{"compound": "Hf3SeS", "space_group": "Cmcm", "method": "hybrid DFT (HSE06)", "E_form [eV atom⁻¹]": -1.14}
{"compound": "monoclinic Ca2Ga3Ge", "space_group": "Cm, monoclinic", "method": "hybrid DFT (HSE06)", "E_form [eV atom⁻¹]": -0.48}
{"compound": "Pb5SSe3Te", "space_group": "I4mm", "method": "WC", "E_form [eV atom⁻¹]": -0.55}
{"compound": "tetragonal SrRuSi3", "space_group": "I4mm, tetragonal", "method": "DFT (r2SCAN)", "E_form [eV atom⁻¹]": -0.46}
{"compound": "monoclinic Pd4Au", "space_group": "C2/m, monoclinic", "method": "PET-OMat-S (machine-learned potential)", "E_form [eV atom⁻¹]": -0.02}
{"compound": "trigonal In2AlP2As", "space_group": "P3m1, trigonal", "method": "N12", "E_form [eV atom⁻¹]": -0.24}
{"compound": "hexagonal HfTe", "space_group": "P63mc, hexagonal", "method": "RPA@r²SCAN", "E_form [eV atom⁻¹]": -0.24}
{"compound": "tetragonal La2ZnO2", "space_group": "I4/mmm, tetragonal", "method": "DFT (PBEsol)", "E_form [eV atom⁻¹]": -2.32}
{"compound": "monoclinic ScInAl2N4", "space_group": "C2/m, monoclinic", "method": "PET-OMat-S (machine-learned potential)", "E_form [eV atom⁻¹]": -0.95}
{"compound": "rhombohedral Hg4ZnS3Se2", "space_group": "R3m, rhombohedral", "method": "DFT (PBEsol)", "E_form [eV atom⁻¹]": -0.29}
{"compound": "cubic Pt4In7Sn", "space_group": "P-43m, cubic", "method": "DFT (PBEsol)", "E_form [eV atom⁻¹]": -0.49}
{"compound": "Ba2SrSeO6", "space_group": "Fm-3m", "method": "DFT (r2SCAN)", "E_form [eV atom⁻¹]": -2.32}
{"compound": "tetragonal Sc3SiO", "space_group": "P4/mbm, tetragonal", "method": "MACE-MPA-0 (machine-learned potential)", "E_form [eV atom⁻¹]": -1.60}
{"compound": "SrScPt2Ga2", "space_group": "P-3m1", "method": "PET-MAD-S 1.6 (machine-learned potential)", "E_form [eV atom⁻¹]": -1.05}
{"compound": "orthorhombic Ta2VSi2Ge", "space_group": "Cmmm, orthorhombic", "method": "PET-MAD-S 1.6 (machine-learned potential)", "E_form [eV atom⁻¹]": -0.14}
{"compound": "hexagonal Ti6Se5O", "space_group": "P-62m, hexagonal", "method": "hybrid DFT (HSE06)", "E_form [eV atom⁻¹]": -1.32}
{"compound": "tetragonal Ta2Mo2GeSi", "space_group": "P4mm, tetragonal", "method": "SevenNet-0 (machine-learned potential)", "E_form [eV atom⁻¹]": -0.46}
{"compound": "cubic TeSnO4", "space_group": "P213, cubic", "method": "hybrid DFT (HSE06)", "E_form [eV atom⁻¹]": -0.85}
{"compound": "tetragonal TaMo2Ga", "space_group": "P4/mmm, tetragonal", "method": "WC", "E_form [eV atom⁻¹]": -0.08}
{"compound": "triclinic SrAl2Ga2S7", "space_group": "P-1, triclinic", "method": "r²SCAN+rVV10", "E_form [eV atom⁻¹]": -1.34}
{"compound": "tetragonal SrCuGe", "space_group": "I41md, tetragonal", "method": "AM05", "E_form [eV atom⁻¹]": -0.37}
{"compound": "MgLaIr2Ge2", "space_group": "P-3m1", "method": "SevenNet-l3i5 (machine-learned potential)", "E_form [eV atom⁻¹]": -0.70}
{"compound": "HfZrSi4C6", "space_group": "Cm", "method": "DFT (r2SCAN)", "E_form [eV atom⁻¹]": -0.19}
{"compound": "orthorhombic Zr6Ta3Ir2Rh", "space_group": "Cmmm, orthorhombic", "method": "DFT (PBEsol)", "E_form [eV atom⁻¹]": -0.39}
{"compound": "orthorhombic Pb3ZnSn2Te6", "space_group": "Amm2, orthorhombic", "method": "rev-vdW-DF2", "E_form [eV atom⁻¹]": -0.31}
{"compound": "orthorhombic Sc4CS3", "space_group": "Cmmm, orthorhombic", "method": "hybrid DFT (HSE06)", "E_form [eV atom⁻¹]": -1.82}
{"compound": "Zr2PdAl3", "space_group": "R-3m", "method": "WC", "remark": "doubtful: it includes the strain energy of another functional's geometry", "E_form [eV atom⁻¹]": -0.70}
{"compound": "cubic Ru2CuAl", "space_group": "Fm-3m, cubic", "method": "DFT (r2SCAN)", "E_form [eV atom⁻¹]": -0.10}
{"compound": "hexagonal niobium monosulfide", "space_group": "P-6m2, hexagonal", "method": "DFT (LDA)", "E_form [eV atom⁻¹]": -1.20}
{"compound": "orthorhombic MnFeB2", "space_group": "Amm2, orthorhombic", "method": "hybrid DFT (HSE06)", "E_form [eV atom⁻¹]": -0.16}
{"compound": "HfAlS", "space_group": "P4/nmm", "method": "hybrid DFT (HSE06)", "remark": "doubtful: it includes the strain energy of another functional's geometry", "E_form [eV atom⁻¹]": -1.00}
{"compound": "rhombohedral Au3NbS3Te", "space_group": "R3m, rhombohedral", "method": "WC", "remark": "doubtful: it includes the strain energy of another functional's geometry", "E_form [eV atom⁻¹]": -0.32}